First-principles data

CoPd3Pt3 (R3m), non-spin-polarized by r²SCAN -> volume 14.4 Å³ per atom